DFT results

At the rev-vdW-DF2 level, the bond-breaking step CH3OH* → CH3O* + H* on oxygen-precovered molybdenum (110), 10.7 O nm⁻² (lateral cell area: 1.12 nm²) (remark: this method missed its lab check on clean surfaces' barriers; the layer has a lower arrangement that the search missed) shows an activation barrier from the adsorbed reactant of 0.65 eV and an energy of the transition state less that on the clean surface, both relative to the gas of 0.21 eV. At the optB88-vdW//rev-vdW-DF2 level, the reaction cyclo[C(CH3)N(CH3)SiHN(CH3)]* → cyclo[C(CH3)N(CH3)SiN(CH3)]* + H* on Ni/Si-terminated NiSi(010) (axes b < a < c) (remark: the same calculation in rev-vdW-DF2 missed its lab check) shows an activation barrier from the adsorbed reactant of 0.87 eV. According to RPBE//rev-vdW-DF2, the reaction AlH(CH3)2* → AlH(CH3)* + CH3* on Al-terminated RuAl(100) precovered with 14.9 Al per nm² (1.07 nm² cell) (remark: the barrier may be too high, as the path starts above the reactants' lowest state; the layer is metastable; further bonds break past the saddle) has an activation barrier from the adsorbed reactant of 0.70 eV, a reverse activation barrier from the separately adsorbed products of 0.64 eV, an energy of the transition state relative to the gas-phase reactant of -0.25 eV and an energy of the transition state less that on the clean surface, both relative to the gas of 0.35 eV. According to RPBE//rev-vdW-DF2, the dissociation of adsorbed CH3CH2OH into adsorbed CH2CH2OH and H on CH2CHCH2-precovered Rh(111) (3.0 CH2CHCH2 per nm²) (lateral cell area: 1.01 nm²) (remark: the reactant is unbound in this method, so this means little) has an activation barrier from the adsorbed reactant of 1.46 eV. At the optB88-vdW//rev-vdW-DF2 level, *CCHCHCHCHC → *CCHCHCHCC + *H over Ir(100) (remark: the same calculation in rev-vdW-DF2 missed its lab check) shows an activation barrier from the adsorbed reactant of 0.52 eV. At the RPBE//rev-vdW-DF2 level, the reaction RuO(CH2CHCHCH2)* → RuO* + CH2CHCHCH2* on Ru(10-15) (remark: a bond is so stretched that an adsorbate may be little more than its pieces) shows an activation barrier from the adsorbed reactant of 0.21 eV. According to RPBE//rev-vdW-DF2, the formation of SiBrI* and Br* from adsorbed SiBr2I on (010)-oriented ScSi with Sc/Si surface termination (Miller indices for c < a < b) (remark: further bonds break past the saddle) has an activation barrier from the adsorbed reactant of 0.05 eV. According to optB88-vdW//rev-vdW-DF2, the Al(CH3CH(CH2)CH3)2I* → Al(CH3CH(CH2)CH3)2* + I* step on Al-terminated ZrAl3(110) in the D0₂₃ (tI16) structure (remark: the same calculation in rev-vdW-DF2 missed its lab check) has an activation barrier from the adsorbed reactant of 0.35 eV and an energy of the transition state relative to the gas-phase reactant of -1.31 eV. According to optB88-vdW//rev-vdW-DF2, I loss from Ta(NH2)I4* to give Ta(NH2)I3* and I* on the N-terminated (10-11) facet of epsilon-TaN (remark: the same calculation in rev-vdW-DF2 missed its lab check) has an activation barrier from the adsorbed reactant of 0.05 eV. At the rev-vdW-DF2 level, SiH2I2* → SiH2I* + I* on Co/Si-terminated CoSi(100) with 4.3 preadsorbed PF3 per nm² (lateral cell area: 1.17 nm²) (remark: this method missed its lab check on clean surfaces' barriers; only an estimate, as no saddle converged) shows an activation barrier from the adsorbed reactant of 1.25 eV, a reverse activation barrier from the separately adsorbed products of 1.95 eV and an energy of the transition state relative to the gas-phase reactant of 0.32 eV. According to optB88-vdW//rev-vdW-DF2, the reaction CuI* → Cu* + I* on Al-terminated θ-CuAl2(001) precovered with 3.4 CH3CH(CH2)CH3 per nm² (1.46 nm² cell) (remark: the same calculation in rev-vdW-DF2 missed its lab check on clean surfaces' barriers; the surface itself rearranges; DFT didn't follow the whole path) has an activation barrier from the adsorbed reactant of 0.23 eV, a reverse activation barrier from the separately adsorbed products of 0.61 eV, an energy of the transition state relative to the gas-phase reactant of -3.06 eV and an energy of the transition state less that on the clean surface, both relative to the gas of -0.16 eV. At the r2SCAN+rVV10//rev-vdW-DF2 level, the reaction HfCp2(NH)* → HfCp2* + NH* on Hf/N-terminated HfN(100) (remark: the same calculation in rev-vdW-DF2 missed its lab check; an adsorbate's ring lies on the surface, and has nearly left its metal; the barrier may be far too high, as the path may not begin at the reactant's lowest pose) shows an activation barrier from the adsorbed reactant of 2.16 eV. According to r2SCAN+rVV10//rev-vdW-DF2, Si2H6* → SiH3SiH2* + H* on Si-terminated PtSi(011) (b < a < c) with 5.1 F nm⁻² preadsorbed (lateral cell area: 1.58 nm²) (remark: the same calculation in rev-vdW-DF2 missed its lab check on clean surfaces' barriers; it may split as it lands) has an activation barrier from the adsorbed reactant of 0.38 eV. At the RPBE//rev-vdW-DF2 level, the reaction Ni(CH2CHCH2)(Cp)* → Ni(CH2CHCH2)* + (Cp)* on Al/Ni-terminated NiAl(110) precovered with 2.1 CH3CH(CH2)CH3 per nm² (0.94 nm² cell) (remark: DFT didn't follow the whole path; the reactant is unbound in this method, so this means little) shows an activation barrier from the adsorbed reactant of 1.34 eV. According to RPBE//rev-vdW-DF2, the reaction Al(C2H5)(EtCp)* → Al(EtCp)* + C2H5* on Al-terminated Ni2Al3(10-11) (remark: an adsorbate's ring lies on the surface, and has nearly left its metal; the barrier may be too low, as DFT didn't follow the whole path; the barrier may be far too high, as the path may not begin at the reactant's lowest pose) has an activation barrier from the adsorbed reactant of 0.49 eV. At the RPBE//rev-vdW-DF2 level, the reaction RhCl3* → RhCl2* + Cl* on Si-terminated MnP-type RhSi(011) (axes b < a < c) precovered with 12.6 Si per nm² (lateral cell area: 1.58 nm²) (remark: the surface itself rearranges; the layer rearranges into a higher form than its reference, and a lower one may exist; it may split as it lands; the search may have missed a lower arrangement of the layer; only an estimate, as no saddle converged) shows an activation barrier from the adsorbed reactant of 0.45 eV. According to optB88-vdW//rev-vdW-DF2, the reaction Cu(Me-amd)* → Cu* + Me-amd* on Al/Cu-terminated η2-CuAl(001) (axes b < c < a) (Me-amd: N,N'-dimethylacetamidinate) (remark: the same calculation in rev-vdW-DF2 missed its lab check) has an activation barrier from the adsorbed reactant of 0.37 eV and an energy of the transition state relative to the gas-phase reactant of -4.23 eV. At the r2SCAN+rVV10//rev-vdW-DF2 level, cleavage of IrH(PF3)4* into IrH(PF3)3* and PF3* on IrSi(011) terminated by Si (axis convention b < a < c) (remark: the same calculation in rev-vdW-DF2 missed its lab check) shows an activation barrier from the adsorbed reactant of 0.16 eV and an energy of the transition state relative to the gas-phase reactant of -1.09 eV. At the rev-vdW-DF2 level, the reaction Ti(NH3)CpCl2* → Ti(NH3)CpCl* + Cl* on N/Ti-terminated TiN(100) (remark: this method missed its lab check) shows an activation barrier from the adsorbed reactant of 0.20 eV.